Computed values

Q: What does PET-OMAD-S+D3(BJ) (machine-learned potential) give for ordered InP$_{0.8}$As$_{0.2}$ [I-4m2, #119]?
A: The E$_{form}$ is -0.1 eV atom⁻¹.

Q: What does PBEsol give for Sc$_4$Ru [I4/m, #87]?
A: The E$_{form}$ is -0.3 eV atom⁻¹.

Task: estimate the SG4 result for BeZn$_3$S$_2$Se$_2$ [R3m, #160] (remark: doubtful: it includes the strain energy of another functional's geometry).
Answer: E$_{form}$ -0.7 eV atom⁻¹

Q: What does PBEsol give for Sb$_2$BiPTe$_2$Se$_4$ [Cm, #8] (remark: doubtful: it includes the strain energy of another functional's geometry)?
A: The E$_{form}$ is -0.1 eV atom⁻¹.